Task: estimate the GGA-PBE result for the Ni-Co-Pt-Al compound NiCoPtAl3 [P4mm, #99] (fixed RhCoPtAl3 cell).
Answer: density of states within about 0.2 eV of the Fermi level 0.502 states/eV per atom, spin polarisation near the Fermi level -8.66 % and largest spin moment on one atom 0.608 μB

Task: estimate the r²SCAN result for SnSi5Ge6 [C2, #5] (remark: doubtful).
Answer: static permittivity 14.1